Simulation summary

Compound  Case  Functional  Remark  Total ionization cross section at an incident electron energy of 10 eV [Å²]  Total ionization cross section at an incident electron energy of 12 eV [Å²]  Total ionization cross section at an incident electron energy of 15 eV [Å²]  Total ionization cross section at an incident electron energy of 20 eV [Å²]  Total ionization cross section at an incident electron energy of 30 eV [Å²]  Total ionization cross section at an incident electron energy of 50 eV [Å²]
gaseous SbHBr2  name: dibromohydridoantimony  binary-encounter-Bethe (BEB) theory on G0W0 levels//ωB97X-D3(BJ)  not checked against measurements  0.0312  0.949  3.53  7.17  11.4  13.8
gaseous RuCpMe(CO)2  name: dicarbonyl(cyclopentadienyl)(methyl)ruthenium  binary-encounter-Bethe (BEB) theory on G0W0 levels//ωB97X-D3(BJ)  not checked against measurements  0.659  2.06  4.59  10.2  18.6  25.6
gaseous FeCpCl  name: chloro(cyclopentadienyl)iron  binary-encounter-Bethe (BEB) theory on G0W0 levels//ωB97X-D3(BJ)  not checked against measurements  0.229  1.06  3.11  6.89  12.4  17.1
gaseous SiHFCl  name: chlorofluorosilyl radical  binary-encounter-Bethe (BEB) theory on G0W0 levels//ωB97X-D3(BJ)  not checked against measurements  0.0440  0.230  0.925  2.57  5.06  7.12
gaseous TiCpMe3  name: (cyclopentadienyl)trimethyltitanium  binary-encounter-Bethe (BEB) theory on G0W0 levels//ωB97X-D3(BJ)  not checked against measurements  0.495  1.92  4.92  10.8  19.2  25.5
gaseous InMeI2  name: diiodo(methyl)indium  binary-encounter-Bethe (BEB) theory on G0W0 levels//ωB97X-D3(BJ)  not checked against measurements  0.225  2.22  5.40  9.86  15.1  18.3
gaseous MoCl4(PMe3)  name: tetrachloro(trimethylphosphine)molybdenum  binary-encounter-Bethe (BEB) theory on G0W0 levels//ωB97X-D3(BJ)  not checked against measurements  0.271  1.35  5.44  13.3  23.7  31.5
gaseous GaMe2(hfac)  name: (hexafluoroacetylacetonato)dimethylgallium  binary-encounter-Bethe (BEB) theory on G0W0 levels//ωB97X-D3(BJ)  not checked against measurements  0.0215  0.417  1.74  6.06  14.3  22.8